{"compound": "tetragonal ZrSiS (zirconium silicon sulfide)", "space_group": "P4/nmm, tetragonal", "system": "(100) face, 7.0 Å thick", "method": "DFT-LDA", "surface energy σ [J/m^2]": 1.85}
{"compound": "tetragonal Li2MgHg", "space_group": "P4/mmm, tetragonal", "method": "DFT (PBE)", "calculated density [g cm⁻³]": 5.223, "average nearest-neighbor distance [Å]": 2.985, "Hg–neighbour distance averaged over the 8 closest atoms [Å]": 2.985, "Mg–neighbour distance averaged over the 8 closest atoms [Å]": 2.985}
{"compound": "rhombohedral Bi2Sb2SeTe5", "space_group": "R3m, rhombohedral", "method": "PBE+D3(BJ)", "ΔEf [eV atom⁻¹]": -0.19}
{"compound": "Si4C3Ge", "space_group": "Amm2", "system": "neutral Si vacancy (next to 4 C), 48-atom cell", "method": "r2SCAN meta-GGA", "DOS near EF (about ±0.4 eV) [states/eV per atom]": 0.169}
{"compound": "cubic B4As3N", "space_group": "P-43m, cubic", "method": "GFN1-xTB (tight binding)", "isotropic shear modulus μ (Hill approximation) [GPa]": 148.8, "Hill-averaged Young's modulus [GPa]": 351.4, "E_mix (ref. BAs and BN, both F-43m) [meV atom⁻¹]": 403.0, "polycrystalline Poisson's ratio ν (Hill average)": 0.181, "Vickers hardness HV from an empirical formula [GPa]": 22.46, "polycrystalline longitudinal elastic wave velocity vl [km s⁻¹]": 8.575}
{"compound": "orthorhombic HfZrWN3", "space_group": "Imm2, orthorhombic", "method": "DFT-LDA", "calculated energy band gap [eV]": 0.00}
{"compound": "rhombohedral InB3P2Sb2", "space_group": "R3m, rhombohedral", "system": "(11-20) face, 5.6 Å thick", "method": "PET-OMat-S (machine-learned potential)", "surface energy σ [J/m^2]": 0.69}
{"compound": "orthorhombic Mg4HfTiO8", "space_group": "P222_1, orthorhombic", "system": "neutral O vacancy (VO) (site 1 of 4), 28-atom cell, chemical potentials of the pure elements", "method": "r2SCAN meta-GGA", "formation energy E_f [eV]": 7.16}
{"compound": "rhombohedral Ga3Al2NP4", "space_group": "R3m, rhombohedral", "method": "DFT-LDA", "remark": "doubtful: it includes the strain energy of another functional's geometry", "ΔEf [eV atom⁻¹]": -0.47}
{"compound": "rhombohedral SrCa3Sc2Ru2O12", "space_group": "R3, rhombohedral", "method": "DFT (PBE)", "remark": "doubtful", "largest on-site spin moment [μ_B]": 1.961, "E_mix (ref. Sr2ScRuO6 and Ca2ScRuO6, both R-3) [meV atom⁻¹]": 4.449}
{"compound": "tetragonal In4AlAs4Sb", "space_group": "I-4, tetragonal", "method": "PBEsol+D3", "volume [A^3/atom]": 28.0}
{"compound": "face-centered cubic nickel", "system": "(001) face, 10.4 Å thick", "method": "DFT (PBEsol)", "surface energy σ [J/m^2]": 2.61, "lab value": "Ni (Fm-3m): mean surface energy 1.81 J/m² (at the melting point)"}
{"compound": "monoclinic Ca2HfZrTe6", "space_group": "P2_1/c, monoclinic", "method": "DFT (PBEsol)", "calculated density [g cm⁻³]": 6.233, "average nearest-neighbor distance [Å]": 2.905, "lattice constant a [Å]": 7.156, "lattice constant b [Å]": 7.809, "c lattice constant [Å]": 12.82, "lattice angle β of the conventional cell [deg]": 123.9}
{"compound": "trigonal GaAlN2", "space_group": "P3m1, trigonal", "system": "(11-20) face, 9.5 Å thick", "method": "HSE06@PBE", "calculated energy band gap [eV]": 3.48}
{"compound": "trigonal MgYAg", "space_group": "P31m, trigonal", "system": "Ca substitutional on Y (CaY), 1 in every 9 substituted", "method": "SevenNet-0 (machine-learned potential)", "energy of substitution [eV]": 0.06}
{"compound": "tetragonal TiNbRu2", "space_group": "P4/mmm, tetragonal", "method": "DFT (PBEsol)", "softest optical mode frequency at q = 0 (negative if unstable) [1/cm]": 143.5}